Computed values

formula, symmetry, system, expt., theory, remark, result
Sc2SeTe2, R3m, -, -, hybrid DFT (HSE06), -, calculated bandgap 1.03 eV
Na2TlAsO4, I-42m, -, -, MS1, -, calculated bandgap 3.48 eV
BaLaTi2S5, P4/mmm, -, -, SevenNet-l3i5 (machine-learned potential), -, Hill-averaged shear modulus GH 28.37 GPa; Hill-averaged Young's modulus 74.20 GPa; single-crystal elastic constant C11 154.5 GPa; single-crystal elastic constant C12 78.18 GPa; single-crystal elastic constant C13 29.19 GPa; single-crystal elastic constant C33 68.75 GPa
GaB2As3, P63mc, -, -, DFT (LDA), -, DOS near EF (about ±0.4 eV) 0.093 states/eV per atom
V2PdPtGe2, Pmc21, -, -, DFT (r2SCAN), not the ground state; doubtful: it includes the strain energy of another functional's geometry, formation enthalpy -0.41 eV/atom
TiMoNiSi3, Amm2, -, -, DFT (r2SCAN), -, atomic volume 13.6 Å^3/atom
AgCuBi2O2Se2, P-4m2, -, -, hybrid DFT (HSE06), -, unit cell dimension a 3.952 Å; lattice constant c 9.303 Å; D_calc 8.906 g cm⁻³; average nearest-neighbour interatomic distance 2.494 Å
SiH2Br2, C2/c, at 6 GPa, -, r2SCAN+D3(BJ), -, atomic volume 16.2 Å^3/atom
Ge2MnTe4, R-3m, +1% isotropic strain within the (0001) plane, -, r2SCAN+rVV10, -, net magnetization 0.50 μ_B/atom
AlSCl, R3m, -, -, HSE06+D3, -, calculated bandgap 4.89 eV
Mo3B2, P4/mbm, -, "a = 6, c = 3.15 Å (U3Si2 type), density 9.08 g/cm³ (X-ray density from lattice constants)", DFT (r2SCAN), -, unit cell dimension a 6.018 Å; lattice constant c 3.148 Å; D_calc 9.015 g cm⁻³; average nearest-neighbour interatomic distance 2.194 Å
Ba2ZrS2Te2, I4/mmm, "+3% uniaxial strain along [001], other dimensions held", -, DFT (r2SCAN), -, calculated bandgap 0.35 eV
RbIrS2, P-3m1, -, -, hybrid DFT (HSE06), -, bulk modulus B0 78 GPa
Pd8AgGe2, C2/m, -, -, MACE-MPA-0 (machine-learned potential), without LO-TO splitting, highest phonon wavenumber at q = 0 (without LO–TO splitting) 225 1/cm
MnPd8, I4/mmm, -1.5% isotropic strain within the (110) plane, -, HLE17, -, DOS near EF (about ±0.2 eV) 0.897 states/eV per atom; spin polarisation near the Fermi level -36.40 %; maximum spin magnetic moment on a single atom 4.360 μ_B
Si2ZrGeO8, I-42m, -, -, DFT (PBEsol), -, formation enthalpy -2.40 eV/atom